Computed values

Ca2OS (P4/mmm) by PBEsol => G_H 53.17 GPa, Young's modulus E in the Hill approximation 129.2 GPa, ω_max(Γ) of the simulation cell 367.7 cm^-1, Poisson's ratio (Voigt–Reuss–Hill average) 0.215, polycrystalline longitudinal sound velocity 7.124 km/s, S-wave velocity of the polycrystalline material 4.290 km/s